| Crystal | System | Functional | Remark | Binding energy against the free atom (positive if bound) [eV] |
|---|---|---|---|---|
| single Ta adatom on bare C54-TiSi2(001) | with any surface reaction taken into account | r2SCAN+rVV10 | this method missed its lab check; may include a change of the surface itself; it reacts with the surface, and a lower structure may well be missing; the thin slab distorts; the surface is metastable, as it has a lower form | 9.39 |